[r2SCAN] ZnInGaO4 [R3m], Co_In, ordered model, charge +1, 1 unpaired electron: Co off-site displacement Δr = 0.01 Å